Crystal & Case & Functional & Remark & Quadrupole coupling C_Q of ¹⁷O [MHz] \\
\hline
low-density a-InGaZnO$_4$ model with ρ = 5.24 g·cm⁻³ & O atom (bonded to 1 In, 1 Ga and 1 Zn at 1.89 to 2.00 Å), defect-free, quenched sample 8 & HSE06 on r²SCAN geometries & such values missed their lab check; a learned potential made the glass & 5.44 \\